First-principles data

compound, space group, case, functional, result
Pt3Ir6ZrHf2, C2/m, (001) in-plane biaxial strain of +1.5%, HSE06, density of states within about 0.4 eV of the Fermi energy 0.338 states/eV per atom; energy difference ΔE with respect to the unstrained lattice 13.36 meV per atom; average in-plane stress (tensile positive) 8.883 GPa
Cu3Au3Ti2ZrHf3, Cmm2, -, r2SCAN+SOC, density of states within about 0.4 eV of the Fermi energy 0.506 states/eV per atom